2H-tantalum disulfide by PBE => average DOS within approximately ±0.2 eV of the Fermi level 0.747 states/eV per atom
GaAlAsP (No. 8) by PET-OMAD-S (machine-learned potential) => cell volume per atom 21.5 Å3/atom
Al₂GaB₃P₆ (No. 8) by PBE => formation energy -0.21 eV/atom
ordered Mg₀.₅Zn₀.₅O (No. 115) by r2SCAN => bulk modulus K 137 GPa
SnPbSeTe (P4/nmm), (100) surface, 8.8 Å film by PBEsol => ionization potential 4.38 eV
Mo3ReS8 (Pmm2), Cl substituting for S (site 4 of 4), 1 in 16 by LDA (remark: doubtful: it includes the strain energy of another functional's geometry) => substitutional energy 0.89 eV
ZnPb (Pm-3m), (110) surface, 7.8 Å film by r2SCAN => workfunction 4.05 eV
Pd3P (Pnma), (010) surface, 7.4 Å film by r2SCAN => workfunction 4.66 eV
LaMn₂Si₂ (No. 139), (101) facet, thickness t = 3.8 Å by PBE => average DOS within approximately ±0.2 eV of the Fermi level 0.823 states/eV per atom, DOS spin polarization near E_F -0.31 %, maximum site-projected spin moment 2.861 μB
ordered W₀.₅Mo₀.₅S₂ (No. 164), neutral Mo self-interstitial, pure-element reservoirs, 48-atom supercell by SevenNet-l3i5 (machine-learned potential) (remark: doubtful: it includes the strain energy of another functional's geometry) => ΔE_f 1.44 eV
WTiC₂ (No. 166), (112̄0) facet, thickness t = 4.6 Å by r2SCAN => workfunction 4.23 eV
ScAlO₃ (scandium aluminate) (No. 146), Zr incorporated on the Sc sublattice (site 2 of 2), 1 out of 8 by WC (remark: doubtful: it includes the strain energy of another functional's geometry) => substitutional energy 2.51 eV
Mg₄Cd₂SSe₂Te₃ (No. 8) by PBE => average bond length from Cd to its 4 closest atoms 2.734 Å, average bond length from Mg to its 4 closest atoms 2.704 Å
HfSeTe (No. 164), isolated sheet, thickness of 4 layers by PBE+D3(BJ) => workfunction 4.75 eV
ordered Mg₀.₂₅Zn₀.₇₅O (No. 8), (010) facet, thickness t = 4.9 Å by PBEsol => surface energy 1.19 J m⁻²
FeCoB₂ (No. 31), (100) facet, thickness t = 7.5 Å by PBEsol => surface energy 3.42 J m⁻²
W₂MoS₆ (No. 8), isolated sheet, thickness of 2 layers by HSE06@PBE => calculated direct band gap 2.292 eV
CdMnSSe (R3m) by SevenNet-l3i5 (machine-learned potential) (remark: not the ground state) => formation energy -0.46 eV/atom
CaGeSi (No. 160), (112̄0) facet, thickness t = 9.8 Å by PBE => ionization potential 3.25 eV
antifluorite sodium telluride by HSE06@PBE => calculated direct band gap 2.741 eV
SnGeSi4 (Imm2), (010) surface, 18.0 Å film, hydrogen-capped by WC => ionization potential 4.08 eV
BaCl₂ (barium chloride), thin (101̄0)-oriented layer, ca. 14 Å thick by PBEsol+SOC => ionization potential 6.83 eV
Pd (palladium), (111) facet, thickness t = 11.2 Å by LDA (remark: doubtful: it includes the strain energy of another functional's geometry) => surface energy 1.89 J m⁻² [experiment: Pd (fcc, Fm-3m): mean surface energy 2.1 J/m²]
orthorhombic indium monosulfide (No. 58) by PBEsol => mean clamped-ion dielectric constant 10.41, zero-frequency electronic refractive index (directional average) 3.227
Cu₂WP₂Cl₂, Nb incorporated on the W sublattice in a sheet, 1 out of 4 by r2SCAN (remark: doubtful) => ionization potential 4.62 eV
Sc4Ir7Si6 (Im-3m) by PBE => average DOS within approximately ±0.4 eV of the Fermi level 0.424 states/eV per atom
Ga₅AlP₆ (No. 8), (010) facet, thickness t = 5.8 Å by HSE06@PBE => calculated E_gap 1.02 eV
ZrSi2 (Fddd), (001) surface, 11.2 Å film by PBEsol => average DOS within approximately ±0.2 eV of the Fermi level 0.465 states/eV per atom
GaNbC₂ (No. 186), (101̄0) facet, thickness t = 14.9 Å by PBEsol => ionization potential 3.40 eV
K₄I₂BrCl (No. 139) by PBEsol => speed of sound (shear waves, polycrystal) 1.611 km/s, Θ_D (elastic) 165.8 K
TaMoS₂Se₂ (No. 156), Cl incorporated on the Se sublattice (next to 3 Mo), 1 out of 8 by PET-OMat-S (machine-learned potential) (remark: doubtful: it includes the strain energy of another functional's geometry) => substitutional energy 0.32 eV
GeSn₃Si₂N₈ (No. 6) by PBE (remark: doubtful) => harmonic mean of the directional hole effective masses 1.788 m_0